Calculated properties

1. CdZn3SeS2Te (space group Pmm2): PBE+D3(BJ) energy of mixing from CdZn3Se3Te and CdZn3S3Te in the Pmm2 structure 4.289 meV/atom
2. ordered Cd0.25Zn0.75Se0.125S0.625Te0.25 (space group Cmm2): DFT (PBE) energy of mixing from CdZn3Se3Te and CdZn3S3Te in the Pmm2 structure 3.131 meV/atom